Relaxed structures from a DFT study of Be on Ga's site next to Fe on Ga's site in Ga2O3 (C2/m)

They can include metastable forms and reference structures, such as a clean host or a free molecule. Learned potentials proposed many of the starting structures, and made any amorphous part.

A periodic cell (BeFeGa134O204, charge -1, net moment 5 μB), relaxed in r2SCAN:
340
Lattice="-8.901 -7.5993 11.2827 -7.5146 13.6787 5.6413 -10.8701 -12.1589 -5.6413" pbc="T T T"
O -11.164 -10.638 -4.269
Ga -10.175 -9.117 -3.975
O -7.306 -7.594 -3.436
O -9.708 -9.118 -2.203
O -9.71 -6.078 -2.202
Ga -12.976 -12.157 -1.657
Ga -12.98 -9.12 -1.659
Ga -12.962 -6.08 -1.665
Ga -6.831 -4.557 -1.66
Ga -12.957 -3.036 -1.665
O -11.974 -10.638 -1.377
O -11.973 -7.602 -1.376
O -5.839 -6.077 -1.374
O -11.969 -4.559 -1.375
O -5.835 -3.038 -1.376
Ga -10.061 -7.598 -1.044
Ga -10.057 -4.555 -1.043
Ga -16.188 -3.054 -1.049
Ga -3.925 -3.04 -1.046
O -14.303 -12.164 -0.351
O -14.305 -9.116 -0.351
O -8.168 -7.598 -0.358
O -14.299 -6.084 -0.361
O -8.168 -4.561 -0.358
O -14.299 -3.045 -0.363
O -14.3 -0.005 -0.363
O -8.169 -1.531 -0.348
O -16.339 -10.639 0.371
O -10.22 -9.119 0.36
O -16.36 -7.608 0.361
O -10.224 -6.078 0.362
O -16.353 -4.565 0.361
O -10.226 -3.04 0.363
O -16.354 -1.525 0.358
O -4.089 -1.525 0.36
O -10.218 0.006 0.383
O -16.354 1.518 0.359
Ga -14.464 -13.668 1.038
Ga -14.463 -10.64 1.04
Ga -14.467 -7.613 1.037
Ga -8.332 -6.07 1.049
Ga -14.465 -4.568 1.045
Ga -14.468 -1.525 1.047
Ga -2.202 -1.523 1.047
Ga -14.471 1.518 1.049
Ga -2.205 1.52 1.048
Ga -8.329 -3.022 1.053
Ga -8.339 0.036 1.139
Fe -8.345 2.97 1.214
O -12.549 -10.64 1.378
O -12.552 -7.602 1.377
O -6.42 -6.077 1.375
O -12.556 -4.564 1.374
O -18.676 -3.04 1.381
O -6.415 -3.04 1.37
O -12.562 -1.529 1.366
O -18.676 -0.002 1.374
O -6.41 0.002 1.369
O -12.567 1.515 1.364
O -6.385 3.036 1.378
Ga -11.584 3.042 1.647
Ga -17.689 -10.638 1.651
Ga -11.558 -9.12 1.664
Ga -17.679 -7.592 1.678
Ga -11.562 -6.082 1.665
Ga -17.683 -4.559 1.672
Ga -5.427 -4.558 1.664
Ga -11.563 -3.043 1.663
Ga -17.684 -1.521 1.668
Ga -5.428 -1.518 1.664
Ga -11.576 -0.005 1.655
Ga -17.69 1.52 1.665
Ga -5.416 1.513 1.689
O -14.81 -12.158 2.21
O -14.811 -9.122 2.212
O -8.677 -7.594 2.204
O -14.817 -6.088 2.204
O -8.678 -4.548 2.206
O -14.82 -3.047 2.205
O -8.674 -1.519 2.22
O -14.814 -0.004 2.209
O -2.548 -0.004 2.203
O -14.812 3.04 2.209
O -2.549 3.045 2.201
O -8.684 4.579 2.244
O -8.622 1.49 2.382
O -17.22 -16.72 3.438
O -17.213 -13.68 3.442
O -17.22 -10.636 3.434
O -11.09 -9.118 3.438
O -11.092 -6.08 3.437
O -17.217 -4.558 3.447
O -4.968 -4.546 3.439
O -11.099 -3.046 3.434
O -17.22 -1.519 3.441
O -4.978 -1.5 3.441
O -11.105 -0.021 3.416
O -17.221 1.522 3.437
O -4.895 1.515 3.441
O -11.103 3.059 3.41
O -4.976 4.538 3.447
O -11.099 6.085 3.437
O -4.967 7.584 3.437
O -17.21 -7.593 3.451
Ga -14.344 -12.159 3.98
Ga -14.346 -9.12 3.983
Ga -8.213 -7.576 3.978
Ga -14.352 -6.083 3.98
Ga -20.471 -4.561 3.979
Ga -8.212 -4.509 3.98
Ga -14.348 -3.041 3.979
Ga -20.472 -1.518 3.98
Ga -8.187 -1.405 3.991
Ga -14.321 0.01 3.982
Be -8.144 1.509 4.013
Ga -14.322 3.03 3.982
Ga -8.183 4.451 4.011
Ga -14.347 6.08 3.978
Ga -8.211 7.549 3.978
O -19.48 -12.155 4.27
O -13.35 -10.639 4.273
O -19.48 -9.119 4.272
O -13.353 -7.599 4.271
O -19.481 -6.082 4.27
O -7.229 -6.049 4.265
O -13.357 -4.563 4.265
O -19.48 -3.039 4.27
O -7.231 -2.982 4.268
O -13.353 -1.526 4.264
O -19.482 0.004 4.265
O -7.265 0.143 4.267
O -13.316 1.52 4.259
O -7.271 2.89 4.255
O -13.352 4.565 4.266
O -7.227 6.025 4.279
O -7.228 9.089 4.266
Ga -17.572 -15.197 4.595
Ga -17.57 -12.154 4.59
Ga -11.439 -10.64 4.596
Ga -17.57 -9.12 4.597
Ga -11.442 -7.598 4.596
Ga -17.571 -6.077 4.609
Ga -11.443 -4.558 4.596
Ga -17.569 -3.037 4.604
Ga -5.325 -3.02 4.595
Ga -11.437 -1.518 4.59
Ga -17.568 0.004 4.597
Ga -5.378 0.027 4.59
Ga -11.344 1.52 4.555
Ga -17.573 3.041 4.595
Ga -5.382 3.007 4.588
Ga -11.436 4.557 4.588
Ga -5.323 6.059 4.597
Ga -11.44 7.597 4.597
O -9.474 1.519 5.214
O -15.682 -15.198 5.281
O -15.681 -12.155 5.285
O -15.68 -9.118 5.29
O -9.55 -7.594 5.282
O -15.68 -6.077 5.295
O -21.81 -4.554 5.282
O -9.551 -4.553 5.282
O -15.68 -3.037 5.288
O -21.812 -1.517 5.281
O -9.546 -1.519 5.274
O -15.672 0.006 5.28
O -15.674 3.039 5.279
O -9.547 4.559 5.282
O -9.548 7.591 5.284
O -9.548 10.632 5.284
O -17.74 -16.718 6.001
O -17.736 -13.676 6.001
O -17.736 -10.635 6.004
O -11.605 -9.118 6.003
O -17.736 -7.596 6.013
O -11.607 -6.078 6.002
O -17.735 -4.557 6.012
O -5.481 -4.554 6.001
O -11.608 -3.04 5.997
O -17.733 -1.515 6.004
O -5.487 -1.515 6
O -11.592 0.002 5.979
O -17.733 1.523 6
O -11.593 3.04 5.978
O -11.607 6.081 5.999
O -11.605 9.116 6.001
Ga -9.684 0.03 6.618
Ga -9.684 3.011 6.621
Ga -15.849 -13.675 6.687
Ga -21.971 -12.155 6.679
Ga -15.848 -10.634 6.693
Ga -21.971 -9.116 6.679
Ga -9.715 -9.122 6.688
Ga -15.848 -7.595 6.704
Ga -21.974 -6.075 6.685
Ga -9.717 -6.074 6.686
Ga -15.845 -4.557 6.706
Ga -21.976 -3.033 6.688
Ga -9.715 -3.024 6.682
Ga -15.837 -1.514 6.691
Ga -15.834 1.524 6.684
Ga -15.839 4.562 6.685
Ga -9.716 6.065 6.688
Ga -9.715 9.112 6.687
O -20.062 -15.194 7.015
O -20.064 -12.155 7.02
O -13.935 -10.637 7.02
O -20.065 -9.114 7.021
O -13.934 -7.597 7.019
O -20.065 -6.075 7.021
O -7.806 -6.082 7.017
O -13.933 -4.555 7.018
O -20.063 -3.039 7.017
O -7.806 -3.043 7.023
O -13.925 -1.509 7.014
O -20.064 0.001 7.015
O -7.797 -0.007 7.037
O -13.923 1.524 7.015
O -7.796 3.05 7.036
O -13.927 4.557 7.015
O -7.806 6.083 7.032
Ga -19.071 -13.674 7.305
Ga -12.943 -12.157 7.306
Ga -19.072 -10.634 7.307
Ga -12.943 -9.117 7.308
Ga -19.073 -7.595 7.316
Ga -12.944 -6.076 7.308
Ga -19.071 -4.557 7.319
Ga -6.815 -4.562 7.306
Ga -12.94 -3.034 7.303
Ga -19.072 -1.518 7.308
Ga -6.812 -1.525 7.311
Ga -12.916 0.008 7.288
Ga -19.07 1.519 7.304
Ga -12.917 3.04 7.287
Ga -12.941 6.081 7.301
O -22.327 -13.676 7.842
O -16.201 -12.156 7.849
O -22.324 -10.635 7.842
O -22.328 -7.597 7.843
O -10.065 -7.601 7.844
O -22.327 -4.556 7.847
O -10.067 -4.555 7.842
O -22.324 -1.514 7.845
O -10.063 -1.502 7.826
O -16.193 0.007 7.845
O -10.06 1.521 7.821
O -16.193 3.044 7.844
O -10.065 4.543 7.832
O -10.07 7.595 7.847
O -10.069 10.635 7.847
O -16.197 -9.117 7.857
O -16.193 -6.076 7.866
O -16.188 -3.031 7.853
O -18.609 -10.636 9.081
O -24.739 -9.129 9.076
O -12.471 -9.118 9.08
O -18.607 -7.596 9.089
O -24.737 -6.084 9.077
O -12.473 -6.077 9.079
O -18.591 -4.563 9.088
O -12.471 -3.04 9.076
O -18.611 -1.518 9.08
O -12.469 0.006 9.07
O -18.606 1.52 9.079
O -12.474 3.047 9.07
O -12.48 6.091 9.077
Ga -15.737 -9.116 9.636
Ga -21.858 -7.599 9.618
Ga -9.601 -7.607 9.619
Ga -21.854 -4.559 9.622
Ga -9.602 -4.559 9.616
Ga -15.74 -3.032 9.638
Ga -21.854 -1.521 9.62
Ga -9.602 -1.512 9.597
Ga -15.725 0.006 9.619
Ga -9.6 1.522 9.593
Ga -15.726 3.051 9.617
Ga -9.603 4.555 9.602
Ga -15.744 -6.079 9.653
O -20.863 -9.117 9.911
O -14.735 -7.599 9.906
O -20.864 -6.081 9.905
O -8.611 -6.083 9.905
O -14.743 -4.556 9.911
O -20.859 -3.04 9.906
O -8.612 -3.036 9.904
O -14.73 -1.513 9.903
O -20.866 0.001 9.914
O -14.734 1.529 9.905
O -14.738 4.576 9.906
Ga -25.087 -7.607 10.233
Ga -12.829 -7.597 10.24
Ga -25.085 -4.562 10.234
Ga -12.832 -4.559 10.239
Ga -12.822 -1.515 10.228
Ga -18.953 -0.003 10.239
Ga -12.822 1.525 10.225
Ga -12.826 4.566 10.229
Ga -12.833 7.612 10.236
Ga -18.945 -9.113 10.251
Ga -18.946 -6.077 10.261
Ga -18.937 -3.046 10.255
O -10.935 -7.604 10.923
O -23.199 -4.56 10.922
O -10.936 -4.559 10.922
O -17.073 -2.996 10.923
O -10.932 -1.514 10.916
O -17.063 0.011 10.922
O -10.933 1.526 10.913
O -17.063 3.044 10.923
O -10.937 4.565 10.918
O -17.075 -6.112 10.956
O -12.989 -6.083 11.643
O -19.144 -4.569 11.644
O -12.984 -3.034 11.636
O -19.125 -1.515 11.649
O -12.989 0.005 11.637
O -19.12 1.521 11.645
O -12.991 3.044 11.636
O -12.994 6.085 11.639
Ga -23.37 -3.037 12.331
Ga -11.099 -3.037 12.322
Ga -17.223 -1.538 12.327
Ga -17.228 1.51 12.33
O -21.465 -3.028 12.651
O -15.31 -1.527 12.657
O -21.455 0.005 12.661
O -15.315 1.516 12.655
O -15.319 4.556 12.656
Ga -14.312 -3.043 12.949
Ga -20.461 -1.516 12.947
Ga -14.324 -0.005 12.943
Ga -14.325 3.036 12.941
Ga -14.329 6.077 12.944
O -17.57 -0.012 13.485
O -17.577 3.033 13.487
O -19.989 1.52 14.72
Ga -17.113 3.017 15.261
O -16.127 4.547 15.546
